Relaxed structures from a DFT study of these cases:
- an In vacancy with added 2 H near the interface of amorphous Al2O3 on bixbyite In2O3(001)
- an In vacancy near the interface of amorphous Al2O3 on bixbyite In2O3(001)

They can include metastable forms and reference structures, such as a clean host or a free molecule. Learned potentials proposed many of the starting structures, and made any amorphous part.

A periodic cell (Al44H2In47O138, charge +2, net moment 1 μB), relaxed in r2SCAN:
231
Lattice="10.1571 0 0 0 10.1571 0 0 0 26.5713" pbc="T T T"
O 9.618 3.165 -0.001
O 6.604 4 0.123
O 1.993 4.538 0.205
O 3.898 9.391 0.332
In 2.676 7.702 0.914
In 0.119 4.936 1.011
In 7.913 2.654 1.139
In 7.623 7.698 1.126
In 0.24 9.774 1.064
In 5.298 0.512 1.246
In 2.739 2.787 1.161
In 5.33 5.374 1.164
O 9.35 1.195 2.1
O 1.201 6.4 2.134
O 6.345 9.055 2.125
O 4.23 3.988 2.205
O 4.021 6.745 2.288
O 1.745 9.118 2.416
O 3.678 1.308 2.522
O 8.8 4.114 2.48
O 6.793 6.278 2.498
O 9.096 8.602 2.47
O 6.531 1.688 2.626
O 1.419 3.587 2.642
In 7.867 0.086 3.302
In 2.677 5.212 3.261
In 0.518 7.742 3.641
In 5.55 7.704 3.616
In 4.939 2.648 3.72
In 10.02 2.661 3.653
In 2.689 0.137 3.958
In 7.829 5.202 4.025
O 4.061 8.702 4.706
O 1.384 1.701 4.847
O 6.473 3.651 4.787
O 6.85 9.155 4.843
O 8.785 1.251 4.858
O 3.68 4.13 4.872
O 1.776 6.342 4.859
O 9.151 6.8 4.854
O 6.379 6.423 5.237
O 1.298 9.109 5.229
O 4.123 1.318 5.269
O 9.239 4.031 5.262
In 2.752 7.751 6.145
In 5.305 9.954 6.123
In 0.198 0.523 6.215
In 2.719 2.71 6.193
In 7.812 2.669 6.177
In 5.249 4.869 6.165
In 0.209 5.593 6.198
In 7.801 7.765 6.207
O 1.322 4.092 7.149
O 6.381 1.331 7.166
O 4.173 6.415 7.187
O 9.224 9.152 7.169
O 6.811 4.098 7.494
O 3.748 9.176 7.463
O 9.154 1.744 7.647
O 4.075 3.634 7.62
O 1.441 6.851 7.644
O 6.495 8.74 7.623
O 1.718 1.352 7.674
O 8.841 6.396 7.716
In 7.802 0.177 8.401
In 2.763 5.234 8.407
In 5.595 2.672 8.711
In 0.471 2.89 8.728
In 4.978 7.761 8.686
In 10.1 7.894 8.658
In 2.847 0.179 8.937
In 7.74 5.156 9.016
O 9.039 3.742 9.812
O 1.4 8.996 9.818
O 6.822 1.28 9.939
O 3.984 1.735 9.92
O 1.884 4.054 9.871
O 6.578 6.792 9.854
O 8.754 9.075 9.944
O 3.726 6.44 9.951
O 4.202 9.178 10.222
O 6.267 4.054 10.273
O 0.975 1.615 10.638
O 9.895 6.689 10.828
H 0.316 2.078 11.191
In 2.765 7.938 11.181
In 5.2 0.596 11.299
In 7.791 2.817 11.279
In 2.76 2.853 11.296
In 5.249 5.621 11.278
In 0.076 9.905 11.347
In 7.618 7.877 11.36
O 0.719 6.693 11.724
H 0.695 4.4 12.193
O 4.131 4.136 12.3
O 6.191 9.183 12.271
O 9.166 1.375 12.363
O 6.373 1.863 12.604
O 6.702 6.432 12.636
O 1.66 9.091 12.611
O 3.889 6.928 12.688
O 9.001 8.79 12.696
O 3.505 1.424 12.821
O 1.314 3.948 12.797
O 8.616 4.06 12.772
In 7.596 0.208 13.456
In 2.785 5.374 13.56
In 4.901 2.775 13.876
In 0.303 7.812 13.918
In 9.837 2.827 13.979
In 5.419 7.799 13.987
In 7.805 5.338 14.178
In 2.432 0.184 14.255
O 3.786 4.28 14.948
O 8.815 7.009 14.923
O 6.901 9.011 14.891
O 1.787 6.625 14.967
O 4.044 9.122 14.974
O 1.002 1.668 15.098
O 6.642 3.603 15.112
O 8.592 1.194 15.201
O 5.741 1.277 15.168
O 0.879 9.281 15.249
O 5.992 6.149 15.274
O 9.256 4.207 15.452
Al 7.169 2.046 15.818
Al 7.932 8.14 15.955
Al 4.684 0.21 16.064
Al 10.006 0.309 16.1
O 3.265 1.245 16.261
Al 6.026 4.757 16.316
O 1.573 3.971 16.472
Al 3.193 4.662 16.546
Al 1.825 2.147 16.746
Al 1.73 7.159 16.71
Al 10.143 4.772 16.828
O 9.074 9.104 16.927
O 4.713 3.966 17.246
O 0.155 6.49 17.262
O 6.989 7.612 17.33
O 7.471 4.884 17.42
O 3.057 6.157 17.482
O 5.598 9.994 17.498
O 0.553 1.141 17.557
O 7.292 2.092 17.565
O 1.459 8.521 17.858
Al 9.837 8.141 18.304
O 9.761 3.957 18.437
Al 7.449 6.331 18.409
Al 5.841 8.44 18.438
O 2.417 2.858 18.498
Al 7.994 3.471 18.473
Al 6.512 0.847 18.712
Al 4.16 3.149 18.712
O 4.159 8.177 18.856
O 5.908 6.455 19.216
Al 2.557 8.735 19.217
Al 0.718 0.714 19.297
Al 3.841 6.407 19.338
O 4.979 1.737 19.408
O 8.766 6.984 19.408
Al 1.087 3.585 19.52
O 6.823 9.398 19.538
O 9.751 9.496 19.602
O 2.413 0.247 19.735
O 6.848 3.878 19.716
O 4.184 4.565 19.739
O 7.694 1.433 20.013
O 2.184 7.216 20.031
O 0.284 2.164 20.234
Al 5.905 5.262 20.627
O 1.821 4.711 20.657
Al 8.219 9.85 20.652
Al 3.946 0.956 20.809
Al 6.516 2.537 20.953
O 4.395 6.369 21.189
Al 8.513 6.825 21.232
Al 1.557 6.324 21.421
O 3.099 2.401 21.519
Al 3.632 4.186 21.531
Al 9.355 2.272 21.692
O 7.278 5.704 21.662
O 5.575 1.185 21.755
O 5.448 3.911 21.804
O 7.854 8.4 21.783
O 3.735 9.475 21.765
O 10.009 6.168 21.933
O 9.166 0.525 22.027
O 7.816 2.974 22.085
Al 4.022 7.721 22.238
O 0.253 3.389 22.602
O 2.363 7.299 22.715
O 1.482 0.922 22.952
Al 1.928 2.783 22.96
Al 6.93 4.196 23.104
O 2.847 4.431 23.105
Al 2.93 10.125 23.198
Al 0.001 0.026 23.405
Al 9.966 4.981 23.366
Al 6.947 8.294 23.361
Al 5.731 1.154 23.505
O 5.23 7.75 23.529
O 0.128 8.519 23.926
O 6.907 10.004 24.005
O 4.097 0.896 24.118
O 8.439 4.672 24.122
O 6.126 5.381 24.142
O 6.186 2.706 24.165
O 7.973 7.354 24.413
O 0.899 5.833 24.486
Al 1.762 7.611 24.469
O 2.535 9.254 24.617
O 1.732 2.986 24.725
O 9.498 1.001 24.786
Al 4.879 6.351 24.907
Al 2.458 4.777 25.041
Al 7.511 5.77 25.247
O 3.163 6.736 25.314
Al 7.936 0.317 25.398
Al 9.471 7.741 25.384
Al 0.48 2.156 25.616
Al 5.364 3.2 25.644
O 4.254 4.582 25.586
Al 3.237 0.393 25.747
O 6.083 6.733 26.276
O 0.909 8.013 26.298
O 8.637 9.11 26.314
O 4.262 1.932 26.433
O 6.95 1.157 26.522
O 8.828 6.304 26.512
O 1.606 1.058 26.556

A periodic cell (Al44H2In47O138, net moment 1 μB), relaxed in r2SCAN:
231
Lattice="10.1571 0 0 0 10.1571 0 0 0 26.5713" pbc="T T T"
O 6.687 4.112 0.06
O 2.104 4.523 0.152
O 3.892 9.337 0.321
In 0.175 4.934 1.012
In 2.622 7.714 0.979
In 0.208 9.786 1.072
In 7.946 2.702 1.171
In 2.746 2.76 1.186
In 5.3 5.399 1.176
In 7.623 7.706 1.184
In 5.253 0.489 1.3
O 9.319 1.218 2.064
O 1.205 6.405 2.116
O 6.328 9.066 2.132
O 4.254 3.965 2.184
O 3.996 6.741 2.305
O 1.72 9.132 2.409
O 3.66 1.295 2.541
O 8.811 4.149 2.47
O 6.761 6.28 2.493
O 9.09 8.633 2.468
O 6.521 1.708 2.582
O 1.396 3.619 2.588
In 7.847 0.108 3.346
In 2.68 5.209 3.314
In 10.02 2.681 3.688
In 0.5 7.739 3.674
In 5.525 7.716 3.675
In 4.941 2.648 3.766
In 2.674 0.134 4.01
In 7.807 5.208 4.049
O 4.018 8.698 4.737
O 8.779 1.272 4.84
O 1.382 1.708 4.81
O 6.476 3.652 4.791
O 9.116 6.797 4.79
O 6.802 9.168 4.837
O 3.679 4.115 4.866
O 1.753 6.349 4.854
O 9.232 4.028 5.238
O 6.341 6.421 5.219
O 1.27 9.106 5.209
O 4.118 1.313 5.262
In 0.193 0.511 6.246
In 2.708 2.695 6.246
In 7.814 2.691 6.243
In 5.237 4.882 6.228
In 0.18 5.574 6.232
In 2.703 7.765 6.229
In 7.775 7.773 6.217
In 5.253 9.962 6.219
O 6.369 1.359 7.164
O 1.299 4.053 7.162
O 4.128 6.43 7.194
O 9.21 9.119 7.154
O 6.808 4.13 7.507
O 3.663 9.212 7.536
O 1.745 1.29 7.586
O 9.166 1.717 7.618
O 4.076 3.643 7.625
O 8.762 6.372 7.55
O 1.372 6.812 7.633
O 6.439 8.753 7.611
In 7.793 0.182 8.413
In 2.725 5.214 8.457
In 10.005 7.806 8.725
In 5.604 2.704 8.79
In 0.518 2.775 8.833
In 4.896 7.805 8.752
In 2.715 0.212 9.124
In 7.765 5.224 9.054
O 9.029 3.671 9.713
O 6.471 6.845 9.819
O 6.846 1.3 9.934
O 4.043 1.767 9.949
O 1.854 4.048 9.915
O 1.366 8.753 9.886
O 8.754 9.166 9.919
O 3.683 6.409 9.969
O 6.354 4.086 10.288
O 9.221 6.456 10.314
O 4.133 9.181 10.302
O 1.279 1.349 10.377
H 9.675 5.664 10.641
In 5.237 0.591 11.316
In 7.911 2.814 11.281
In 5.285 5.624 11.284
In 7.71 7.829 11.298
In 2.738 7.852 11.276
In 0.141 9.996 11.306
In 2.651 2.762 11.378
H 0.692 5.635 12.141
O 4.211 4.072 12.237
O 6.293 9.176 12.231
O 9.244 1.374 12.377
O 1.225 6.401 12.412
O 6.489 1.857 12.595
O 6.805 6.404 12.604
O 9.105 8.77 12.64
O 8.777 4.109 12.718
O 4.012 6.914 12.701
O 1.698 9.14 12.676
O 3.669 1.322 12.85
O 1.633 3.595 13.042
In 7.708 0.199 13.419
In 2.823 5.277 13.466
In 4.991 2.782 13.805
In 0.383 7.777 13.844
In 10.052 2.834 13.883
In 5.519 7.812 13.918
In 7.923 5.316 14.153
In 2.547 0.126 14.259
O 4.148 4.524 14.945
O 8.945 6.992 14.918
O 6.986 9.021 14.856
O 6.727 3.626 15.046
O 4.151 9.126 15.014
O 1.06 1.436 15.118
O 8.678 1.143 15.218
O 5.819 1.328 15.187
O 2.129 6.315 15.271
O 6.236 6.291 15.277
O 9.358 4.151 15.438
O 1.119 8.939 15.465
Al 7.287 2.08 15.778
Al 7.931 8.065 15.921
Al 10.102 0.211 16.099
Al 4.765 0.258 16.06
Al 5.847 4.78 16.086
O 3.353 1.274 16.333
Al 3.108 5.021 16.353
O 1.676 3.94 16.461
Al 1.709 7.398 16.66
Al 1.882 2.135 16.753
Al 0.098 4.814 16.77
O 9.098 9.055 16.902
O 4.619 4.133 17.228
O 7.371 4.918 17.336
O 0.195 6.54 17.271
O 6.981 7.696 17.369
O 5.611 10.045 17.533
O 0.579 1.123 17.554
O 7.331 2.127 17.558
O 3.046 6.31 17.62
O 1.408 8.593 18.012
Al 9.806 8.117 18.316
Al 7.968 3.586 18.371
O 9.762 4.01 18.389
Al 7.362 6.329 18.351
Al 5.826 8.503 18.469
O 2.377 2.817 18.56
Al 4.101 3.232 18.615
Al 6.53 0.91 18.702
O 4.166 8.269 18.996
O 5.869 6.497 19.245
Al 0.696 0.714 19.28
Al 3.819 6.441 19.304
Al 2.54 8.764 19.316
O 4.991 1.856 19.413
O 8.693 6.947 19.41
Al 1.043 3.59 19.485
O 6.796 9.457 19.579
O 9.699 9.511 19.627
O 6.893 3.952 19.719
O 4.152 4.583 19.746
O 2.39 0.289 19.799
O 7.689 1.466 20.059
O 2.175 7.256 20.139
O 0.237 2.174 20.227
Al 5.854 5.278 20.611
O 1.759 4.704 20.672
Al 8.196 9.87 20.651
Al 3.897 1.008 20.769
Al 6.456 2.572 20.901
O 4.355 6.347 21.228
Al 8.438 6.802 21.212
Al 1.491 6.309 21.443
Al 3.574 4.216 21.498
Al 9.244 2.285 21.625
O 3.055 2.416 21.554
O 5.519 1.199 21.73
O 5.394 3.921 21.797
O 7.166 5.746 21.755
O 7.847 8.401 21.787
O 3.69 9.485 21.777
O 9.929 6.151 21.951
O 9.104 0.547 22.054
O 7.735 3.01 22.085
Al 3.937 7.734 22.189
O 0.154 3.372 22.62
O 2.3 7.293 22.749
Al 1.851 2.787 22.919
O 1.44 0.911 22.982
Al 6.81 4.216 23.084
O 2.788 4.45 23.089
Al 2.894 10.126 23.203
Al 6.954 8.32 23.337
Al 10.102 0.042 23.41
Al 9.854 4.965 23.376
Al 5.69 1.155 23.46
O 5.204 7.826 23.489
O 0.042 8.529 23.95
O 6.882 10.022 24.004
O 4.085 0.858 24.142
O 6.156 2.696 24.136
O 8.297 4.698 24.132
O 5.896 5.332 24.255
O 0.829 5.797 24.494
O 7.851 7.32 24.455
Al 1.697 7.587 24.484
O 2.513 9.219 24.619
O 1.716 2.976 24.695
O 9.466 1.019 24.811
Al 2.45 4.758 24.942
Al 4.894 6.662 24.867
O 3.164 6.647 25.254
Al 7.884 0.381 25.397
Al 7.408 5.686 25.369
Al 9.375 7.747 25.392
Al 0.485 2.152 25.605
O 4.274 4.363 25.599
Al 3.224 0.353 25.75
Al 5.519 2.997 25.738
O 6.007 6.795 26.303
O 0.865 7.986 26.285
O 8.556 9.154 26.32
O 6.858 1.352 26.42
O 1.601 1.046 26.547
O 4.258 1.863 26.476
O 8.78 6.314 26.538
O 9.652 3.205 26.553

A periodic cell (Al44H2In47O138, net moment 1 μB), relaxed in r2SCAN:
231
Lattice="10.1571 0 0 0 10.1571 0 0 0 26.5713" pbc="T T T"
O 6.69 4.113 0.057
O 2.106 4.514 0.147
O 3.895 9.334 0.32
In 0.184 4.928 1.021
In 2.624 7.717 0.991
In 0.211 9.788 1.079
In 7.951 2.702 1.177
In 2.756 2.76 1.193
In 5.311 5.402 1.186
In 7.63 7.707 1.19
In 5.256 0.488 1.307
O 9.322 1.219 2.069
O 1.214 6.403 2.12
O 6.334 9.066 2.139
O 4.266 3.963 2.187
O 4.004 6.741 2.31
O 1.726 9.133 2.412
O 3.667 1.296 2.546
O 8.817 4.147 2.474
O 6.77 6.28 2.501
O 9.098 8.632 2.471
O 6.527 1.71 2.586
O 1.404 3.62 2.593
In 2.693 5.207 3.329
In 7.853 0.108 3.36
In 10.028 2.678 3.7
In 0.507 7.735 3.681
In 5.538 7.714 3.691
In 4.955 2.653 3.779
In 2.686 0.132 4.018
In 7.82 5.207 4.06
O 4.025 8.695 4.745
O 1.392 1.7 4.815
O 6.491 3.652 4.817
O 9.126 6.797 4.798
O 6.816 9.159 4.85
O 8.788 1.27 4.851
O 3.701 4.119 4.875
O 1.76 6.348 4.861
O 9.247 4.03 5.242
O 6.358 6.417 5.231
O 1.278 9.101 5.21
O 4.131 1.31 5.266
In 2.72 2.695 6.244
In 0.188 5.58 6.249
In 2.703 7.763 6.243
In 7.795 7.756 6.245
In 5.267 9.958 6.226
In 0.198 0.489 6.255
In 7.833 2.708 6.271
In 5.275 4.881 6.263
O 6.383 1.36 7.166
O 1.307 4.046 7.158
O 4.136 6.426 7.196
O 9.229 9.09 7.186
O 3.679 9.205 7.54
O 1.759 1.281 7.581
O 9.182 1.709 7.618
O 4.09 3.643 7.625
O 6.851 4.14 7.575
O 8.772 6.339 7.568
O 6.449 8.743 7.621
O 1.375 6.814 7.652
In 7.808 0.169 8.396
In 2.724 5.221 8.454
In 5.609 2.715 8.789
In 0.541 2.758 8.823
In 9.981 7.746 8.822
In 4.908 7.785 8.757
In 2.717 0.195 9.115
In 7.89 5.227 9.18
O 9.046 3.561 9.771
O 6.456 6.82 9.84
O 6.8 1.248 9.92
O 4.05 1.748 9.946
O 1.886 4.016 9.889
O 1.371 8.765 9.892
O 3.68 6.401 9.975
O 8.763 9.256 9.951
O 6.382 4.058 10.333
O 4.133 9.162 10.305
O 1.286 1.343 10.38
O 9.245 6.481 10.417
In 7.853 2.665 11.205
In 5.219 0.549 11.317
In 5.282 5.616 11.277
In 7.767 7.795 11.275
In 2.728 7.857 11.277
In 0.147 10.013 11.308
In 2.654 2.74 11.351
H 0.489 6.248 11.591
H 9.271 4.66 11.98
O 4.178 4.069 12.216
O 6.302 9.142 12.229
O 1.173 6.487 12.278
O 9.236 1.416 12.411
O 6.485 1.833 12.608
O 8.752 4.159 12.634
O 6.803 6.386 12.63
O 3.981 6.893 12.712
O 9.108 8.813 12.668
O 1.703 9.191 12.682
O 3.672 1.317 12.849
O 1.595 3.551 13.023
In 7.699 0.171 13.421
In 2.732 5.265 13.387
In 4.963 2.791 13.78
In 0.4 7.791 13.819
In 10.076 2.767 13.916
In 5.502 7.806 13.902
In 7.886 5.379 14.197
In 2.558 0.125 14.264
O 4.109 4.53 14.899
O 8.934 7.035 14.909
O 6.95 9.039 14.878
O 6.732 3.64 15.005
O 4.146 9.117 15.013
O 1.066 1.413 15.141
O 8.677 1.167 15.215
O 5.784 1.353 15.19
O 2.05 6.3 15.212
O 9.364 4.191 15.34
O 6.191 6.296 15.291
O 1.112 8.927 15.47
Al 7.261 2.08 15.764
Al 7.928 8.1 15.928
Al 4.763 0.246 16.06
Al 10.109 0.202 16.112
Al 5.809 4.77 16.062
Al 3.071 5.01 16.301
O 3.345 1.251 16.352
O 1.647 3.921 16.431
Al 1.676 7.393 16.631
Al 0.078 4.811 16.731
Al 1.883 2.122 16.773
O 9.089 9.073 16.911
O 4.59 4.112 17.193
O 0.164 6.53 17.248
O 7.368 4.904 17.308
O 6.994 7.693 17.369
O 7.309 2.124 17.541
O 5.616 10.028 17.524
O 0.57 1.117 17.565
O 3.019 6.301 17.566
O 1.385 8.576 18.004
O 9.747 3.993 18.346
Al 7.361 6.312 18.334
Al 9.789 8.111 18.319
Al 7.952 3.574 18.359
O 2.364 2.82 18.544
Al 5.822 8.483 18.468
Al 4.091 3.227 18.598
Al 6.515 0.9 18.696
O 4.148 8.254 18.958
O 5.861 6.495 19.219
Al 0.68 0.707 19.29
Al 3.793 6.433 19.272
Al 2.527 8.757 19.299
O 4.976 1.85 19.398
O 8.687 6.935 19.403
Al 1.025 3.59 19.465
O 6.776 9.45 19.585
O 9.683 9.504 19.629
O 6.879 3.956 19.701
O 4.137 4.585 19.721
O 2.378 0.28 19.792
O 7.674 1.465 20.041
O 2.166 7.24 20.114
O 0.221 2.179 20.218
Al 5.842 5.287 20.599
O 1.745 4.701 20.651
Al 8.181 9.87 20.652
Al 3.891 1.003 20.764
Al 6.45 2.576 20.89
O 4.349 6.351 21.206
Al 8.433 6.801 21.208
Al 1.488 6.304 21.434
O 3.046 2.413 21.537
Al 3.564 4.21 21.48
Al 9.243 2.289 21.629
O 5.515 1.203 21.721
O 7.157 5.747 21.741
O 5.384 3.924 21.778
O 7.844 8.4 21.785
O 3.69 9.483 21.768
O 9.926 6.149 21.943
O 9.097 0.552 22.049
O 7.73 3.018 22.068
Al 3.938 7.73 22.184
O 0.153 3.372 22.616
O 2.296 7.295 22.734
Al 1.849 2.784 22.912
O 1.438 0.906 22.969
Al 6.805 4.219 23.078
O 2.778 4.45 23.07
Al 2.892 10.121 23.198
Al 6.954 8.32 23.339
Al 10.099 0.042 23.406
Al 9.854 4.966 23.374
Al 5.688 1.155 23.454
O 5.204 7.822 23.483
O 0.042 8.53 23.947
O 6.882 10.024 24.001
O 4.083 0.859 24.133
O 6.157 2.696 24.127
O 8.296 4.698 24.123
O 5.898 5.331 24.248
O 0.831 5.796 24.486
O 7.853 7.32 24.454
Al 1.699 7.583 24.48
O 2.517 9.214 24.613
O 1.716 2.973 24.685
O 9.466 1.022 24.805
Al 2.452 4.755 24.936
Al 4.896 6.656 24.864
O 3.165 6.636 25.235
Al 7.885 0.383 25.397
Al 7.409 5.684 25.369
Al 9.377 7.748 25.394
Al 0.489 2.153 25.605
O 4.274 4.35 25.586
Al 3.227 0.351 25.749
Al 5.527 2.99 25.737
O 6.006 6.79 26.301
O 0.871 7.982 26.282
O 8.559 9.156 26.32
O 6.86 1.358 26.417
O 1.603 1.043 26.543
O 4.262 1.858 26.475
O 8.781 6.314 26.537
O 9.654 3.204 26.553

A periodic cell (Al44H2In47O138, net moment 1 μB), relaxed in r2SCAN:
231
Lattice="10.1571 0 0 0 10.1571 0 0 0 26.5713" pbc="T T T"
O 6.682 4.105 0.058
O 2.103 4.511 0.147
O 3.896 9.336 0.317
In 0.176 4.928 1.009
In 2.626 7.709 0.968
In 0.209 9.784 1.069
In 7.947 2.696 1.167
In 2.747 2.754 1.186
In 5.303 5.398 1.177
In 7.623 7.704 1.181
In 5.259 0.488 1.296
O 9.322 1.216 2.072
O 1.211 6.398 2.106
O 6.327 9.062 2.134
O 4.257 3.961 2.18
O 3.997 6.739 2.303
O 1.723 9.125 2.401
O 3.663 1.291 2.539
O 8.81 4.142 2.468
O 6.761 6.278 2.491
O 9.091 8.632 2.461
O 6.526 1.707 2.588
O 1.399 3.614 2.59
In 7.848 0.1 3.347
In 2.685 5.206 3.313
In 10.023 2.674 3.689
In 0.501 7.729 3.662
In 5.522 7.712 3.677
In 4.947 2.648 3.761
In 2.676 0.122 4.004
In 7.81 5.208 4.046
O 4.012 8.69 4.742
O 1.38 1.692 4.81
O 6.474 3.655 4.81
O 1.748 6.339 4.848
O 9.113 6.796 4.767
O 6.799 9.164 4.839
O 8.781 1.258 4.855
O 3.696 4.116 4.861
O 9.229 4.017 5.233
O 6.34 6.414 5.218
O 1.263 9.095 5.199
O 4.13 1.304 5.254
In 0.184 0.481 6.247
In 2.73 2.689 6.214
In 7.8 2.685 6.226
In 0.17 5.574 6.227
In 2.683 7.756 6.233
In 7.779 7.772 6.214
In 5.247 9.947 6.226
In 5.254 4.885 6.253
O 1.316 4.039 7.131
O 6.371 1.352 7.17
O 4.116 6.425 7.189
O 9.202 9.111 7.179
O 8.735 6.342 7.496
O 3.652 9.201 7.538
O 1.774 1.246 7.555
O 9.161 1.746 7.646
O 4.077 3.642 7.621
O 6.839 4.12 7.576
O 1.344 6.804 7.632
O 6.42 8.733 7.618
In 7.769 0.147 8.408
In 2.705 5.236 8.457
In 0.683 2.711 8.77
In 5.576 2.716 8.805
In 9.959 7.739 8.816
In 4.841 7.804 8.779
H 8.537 2.895 8.914
In 2.7 0.154 9.145
In 7.749 5.351 9.117
O 8.961 3.47 9.582
O 6.831 1.321 9.93
O 4.042 1.736 9.949
O 1.875 4 9.883
O 6.371 6.872 9.862
O 1.335 8.758 9.88
O 8.745 9.268 9.948
O 3.637 6.393 9.972
O 6.401 4.1 10.332
O 9.106 6.463 10.286
O 4.079 9.147 10.345
O 1.28 1.351 10.366
In 5.194 0.538 11.34
In 7.798 2.744 11.308
In 5.257 5.653 11.317
In 2.625 7.783 11.327
In 7.771 7.798 11.288
In 0.127 10.032 11.308
In 2.659 2.746 11.381
H 9.412 4.794 12.034
O 4.178 4.076 12.216
O 6.318 9.162 12.227
O 9.21 1.466 12.392
O 1.284 6.497 12.424
O 6.455 1.844 12.634
O 8.837 4.219 12.577
O 6.844 6.381 12.631
O 4.062 6.914 12.7
O 9.101 8.835 12.664
O 1.679 9.282 12.651
O 3.686 1.315 12.852
O 1.644 3.502 13.07
In 7.703 0.18 13.429
In 2.711 5.31 13.408
In 4.931 2.804 13.811
In 0.417 7.771 13.782
In 10.102 2.766 13.932
In 5.519 7.816 13.916
In 7.922 5.393 14.197
In 2.558 0.116 14.262
O 4.128 4.535 14.907
O 8.949 7.051 14.918
O 6.958 9.051 14.889
O 6.761 3.649 14.998
O 4.155 9.131 15.019
O 8.691 1.175 15.207
O 1.079 1.403 15.156
O 5.79 1.369 15.205
O 9.393 4.206 15.333
O 2.115 6.277 15.302
O 6.217 6.303 15.295
O 1.119 8.909 15.465
Al 7.275 2.088 15.765
Al 7.939 8.104 15.933
Al 10.13 0.187 16.115
Al 4.77 0.256 16.069
Al 5.824 4.774 16.053
Al 3.09 5.016 16.327
O 3.362 1.264 16.372
O 1.664 3.912 16.45
Al 1.689 7.391 16.648
Al 0.103 4.817 16.735
Al 1.893 2.12 16.785
O 9.098 9.077 16.923
O 4.618 4.112 17.199
O 7.385 4.906 17.312
O 0.171 6.534 17.266
O 7.002 7.696 17.375
O 7.33 2.125 17.544
O 5.626 10.03 17.532
O 0.582 1.112 17.573
O 3.034 6.283 17.627
O 1.4 8.579 18.014
Al 7.371 6.313 18.337
Al 9.801 8.11 18.325
Al 7.969 3.578 18.361
O 9.764 3.994 18.35
Al 5.833 8.487 18.474
O 2.382 2.815 18.561
Al 4.109 3.226 18.599
Al 6.535 0.9 18.696
O 4.166 8.258 18.985
O 5.878 6.492 19.234
Al 0.693 0.706 19.295
Al 3.811 6.43 19.293
Al 2.541 8.757 19.308
O 4.997 1.852 19.407
O 8.695 6.934 19.411
Al 1.04 3.59 19.468
O 6.793 9.452 19.587
O 9.698 9.501 19.64
O 6.899 3.952 19.709
O 4.16 4.575 19.733
O 2.392 0.282 19.799
O 7.692 1.464 20.049
O 2.178 7.256 20.143
O 0.235 2.178 20.223
Al 5.856 5.275 20.601
O 1.758 4.702 20.658
Al 8.193 9.865 20.654
Al 3.9 1.004 20.764
Al 6.457 2.569 20.891
O 4.356 6.34 21.218
Al 8.438 6.797 21.211
Al 1.492 6.303 21.441
O 3.057 2.411 21.548
Al 3.575 4.211 21.486
Al 9.245 2.284 21.622
O 5.523 1.196 21.725
O 5.395 3.917 21.788
O 7.164 5.741 21.752
O 7.848 8.395 21.789
O 3.696 9.48 21.774
O 9.93 6.146 21.949
O 9.102 0.547 22.053
O 7.734 3.008 22.077
Al 3.937 7.727 22.18
O 0.154 3.369 22.618
O 2.302 7.287 22.749
Al 1.852 2.783 22.91
O 1.441 0.906 22.972
Al 6.811 4.214 23.076
O 2.784 4.449 23.078
Al 2.896 10.122 23.198
Al 6.952 8.315 23.336
Al 10.103 0.037 23.405
Al 9.854 4.96 23.373
Al 5.691 1.152 23.456
O 5.202 7.818 23.485
O 0.043 8.524 23.945
O 6.881 10.017 24.002
O 4.086 0.856 24.137
O 6.158 2.692 24.134
O 8.297 4.694 24.128
O 5.896 5.327 24.25
O 0.83 5.791 24.492
O 7.851 7.316 24.453
Al 1.698 7.586 24.481
O 2.511 9.219 24.615
O 1.718 2.97 24.687
O 9.468 1.013 24.808
Al 2.445 4.753 24.935
Al 4.891 6.654 24.864
O 3.162 6.649 25.258
Al 7.886 0.374 25.395
Al 7.409 5.683 25.364
Al 9.376 7.742 25.389
Al 0.488 2.149 25.6
O 4.268 4.367 25.589
Al 3.227 0.352 25.745
Al 5.51 3.005 25.729
O 6.006 6.789 26.299
O 0.865 7.983 26.281
O 8.559 9.147 26.317
O 6.866 1.337 26.428
O 1.603 1.044 26.545
O 4.261 1.863 26.472
O 8.78 6.308 26.535
O 9.653 3.198 26.55
